Computed values

compound, system, theory, remark, initial-state Zn 1s core-level shift (CLS) from the mean Zn binding energy in the defect-free film [eV], "ΔE_B(Zn 1s, initial state) with respect to the same site in the defect-free cell [eV]"
a-Ga-Zn-O (cation ratio Ga:Zn = 1:5), "Zn atom (bonded to 4 O; 2.50 Å from the defect) at an O vacancy holding two H (charge +2; as one H on metal and a hydroxyl; the missing O was bonded to 4 Zn; nearest metals Zn at 1.9 Å, Zn at 1.9 Å, Zn at 2.3 Å, Zn at 2.9 Å and Zn at 3.1 Å)", r²SCAN, "not checked against measurements; a learned potential made the glass; without the cell's charged background, about 0.2 eV higher per unit of positive charge; with the core hole its sign may differ", 0.71, 0.67
a-In-Zn-O (cation ratio In:Zn = 1:3), "Zn atom (bonded to 4 O; 3.51 Å from the defect) at an O vacancy holding two H (charge 0; as two H on metals; the missing O was bonded to 3 In and 1 Zn; nearest metals In at 1.7 Å, Zn at 2.3 Å, In at 2.4 Å, In at 2.7 Å and In at 3.6 Å)", r²SCAN, not checked against measurements; a learned potential made the glass; with the core hole its sign may differ, -0.22, -0.26
a-In-Zn-O (cation ratio In:Zn = 1:1), "Zn atom (bonded to 4 O; 3.54 Å from the defect) at an O vacancy holding one H (charge +1; as H on metal; the missing O was bonded to 1 In and 3 Zn; nearest metals Zn at 2.0 Å, In at 2.2 Å, Zn at 2.3 Å, In at 3.0 Å and Zn at 3.1 Å)", r²SCAN, "not checked against measurements; a learned potential made the glass; includes a lasting rearrangement of the glass; without the cell's charged background, about 0.2 eV higher per unit of positive charge; with the core hole its sign may differ", -0.41, 0.01
a-In-Zn-O (cation ratio In:Zn = 1:2), "Zn atom (bonded to 4 O; 3.41 Å from the defect) at interstitial H (charge -1; as H on metal; nearest metals Zn at 1.7 Å, In at 2.0 Å, Zn at 2.7 Å, In at 2.8 Å and Zn at 2.9 Å)", r²SCAN, "not checked against measurements; a learned potential made the glass; usually not the lowest form at this charge; includes a lasting rearrangement of the glass; without the cell's charged background, about 0.2 eV higher per unit of positive charge; with the core hole its sign may differ", -0.28, -0.19
low-density amorphous InGaZnO4 (4.75 g/cm³), "Zn atom (bonded to 4 O; 3.41 Å from the defect) at an O vacancy holding two H (charge 0; as two H on metals; the missing O was bonded to 1 In and 3 Zn; nearest metals Zn at 1.8 Å, In at 1.9 Å, Zn at 2.0 Å, Zn at 3.2 Å and Zn at 3.2 Å)", r²SCAN, not checked against measurements; a learned potential made the glass; includes a lasting rearrangement of the glass; with the core hole its sign may differ, 0.32, 0.11
a-InGaZnO (In:Ga:Zn = 10:1:1), "Zn atom (neighbours O at 1.91, 2.02 and 2.03 Å; H at 1.54 Å; nearest metal Ga at 3.04 Å; 1.54 Å from the defect) at an O vacancy with one H 3.3 Å away (charge -1; as H on metal; the missing O was bonded to 2 Ga and 1 Zn; the metals nearest to the vacant site are Ga at 1.6 Å, In at 2.0 Å, Ga at 2.2 Å, Zn at 3.3 Å and In at 3.7 Å)", r²SCAN, "not checked against measurements; a learned potential made the glass; it may ionize in a larger cell; metals trap two of the electrons, and in HSE06 such forms are almost never as stable as charge +1; includes a lasting rearrangement of the glass; without the cell's charged background, about 0.2 eV higher per unit of positive charge; with the core hole its sign may differ", 0.24, 0.19
amorphous In-Ga-Zn oxide (In:Ga:Zn = 1:1:4), "Zn atom (with a share of the trapped electrons; neighbours O at 1.95, 2.00 and 2.15 Å; nearest metal In at 2.72 Å; 1.75 Å from the defect) at an O vacancy (charge 0; the missing O was bonded to 2 In and 2 Zn; nearest metals In at 1.5 Å, Zn at 1.8 Å, Zn at 2.2 Å, Ga at 3.0 Å and In at 3.1 Å)", r²SCAN, not checked against measurements; a learned potential made the glass; with the core hole its sign may differ, 0.89, 0.93
amorphous In-Ga-Zn oxide (In:Ga:Zn = 5:1:6), "Zn atom (bonded to 3 O and 1 H; to 4 O without the defect; 1.65 Å from the defect) at an O vacancy holding one H (charge -1; as H on metal; the missing O was bonded to 1 In and 2 Zn; nearest metals Zn at 1.9 Å, Zn at 2.0 Å, In at 2.4 Å, In at 2.7 Å and Zn at 2.8 Å)", r²SCAN, "not checked against measurements; a learned potential made the glass; metals trap two of the electrons, and in HSE06 such forms are almost never as stable as charge +1; without the cell's charged background, about 0.2 eV higher per unit of positive charge; with the core hole its sign may differ", 0.65, 0.88